ordered Ga0.5Al0.5As (P3m1) | DFT-PBEsol | cell volume per atom: 23.0 Å³/atom
AlBNP (R3m) | PBE+D3(BJ) | cell volume per atom: 11.4 Å³/atom
ordered Mg2Sn0.75Si0.25 (Pm-3m) | DFT-PBEsol | heat of formation: -0.19 eV atom⁻¹
zinc-blende SiGe (F-43m), -1% biaxial strain in the (001) plane | DFT-PBE | reciprocal of the direction-averaged inverse hole effective mass: 0.136 m0 | energy relative to the unstrained structure: 2.052 meV per atom | mean in-plane stress (negative in compression): -1.482 GPa
Al2BAs3 (I-4m2) | DFT-PBEsol | lowest optical-branch frequency at the BZ center (negative for an imaginary mode): 79.84 cm^-1 | average lattice thermal conductivity at room temperature: 40.19 W/mK | lattice thermal conductivity perpendicular to the c axis at room temperature: 46.83 W/mK | directionally averaged lattice thermal conductivity at room temperature without isotope scattering: 40.54 W/mK
zinc oxide (F-43m), under uniaxial strain of -2% in the [001] direction | PBE+D3(BJ) | energy relative to the unstrained structure: 0.902 meV per atom | uniaxial normal stress (compression negative): -0.955 GPa
2H-tin disulfide, +1% biaxial strain in (0001), no Poisson relaxation | PBE+D3(BJ) | average nearest-neighbor distance: 2.597 Å | shortest bond length from S to its first coordination sphere: 2.597 Å | longest S–X distance (X = first-shell neighbor): 2.597 Å
D022 TiAl3 (I4/mmm), +1.6% uniaxial strain along [001] | DFT-PBEsol | ρλ perpendicular to the c-axis: 14.03 10⁻¹⁶ Ω m² | c-axis resistivity scaling figure of merit (ρ0λ): 15.74 10⁻¹⁶ Ω m² | energy relative to the unstrained structure: 2.547 meV per atom | uniaxial normal stress (compression negative): 3.420 GPa
CaNi2Ge2 (I4/mmm), lattice fixed to that of CaPd2Ge2 | DFT-PBEsol | average nearest-neighbor distance: 2.578 Å | average Ni-site bond length (4 nearest neighbors): 2.394 Å
indium (I4/mmm), (110) plane strained biaxially by +1% | DFT-r2SCAN | electron-phonon coupling strength λ: 1.106 | electronic MFP λe (T = 300 K): 7.954 nm [measured: unstrained In (I4/mmm): electron–phonon coupling constant = 0.81 (empirical value)]
fluorite-type niobium dihydride, under uniaxial strain of -1.2% in the [001] direction | DFT-PBE | calculated Eg: 0.00 eV
B2AsSb (P-4m2), (001) plane strained biaxially by +3.6% | PET-MAD-S 1.6 (machine-learned potential) | lowest optical-branch frequency at the BZ center (negative for an imaginary mode): 158.4 cm^-1
ScTlSe2 (R-3m) | rev-vdW-DF2 | cell volume per atom: 25.8 Å³/atom
calcium bromide (Pnnm), lattice fixed to that of CaCl2 | GW (G0W0@PBE) | calculated Eg: 6.79 eV
B2NP (P-4m2), (001) plane strained biaxially by -1% | PET-MAD-S 1.6+D3(BJ) (machine-learned potential) | cell volume per atom: 8.4 Å³/atom
Heusler LiPd2Ge (Fm-3m) | optB88-vdW | cell volume per atom: 14.4 Å³/atom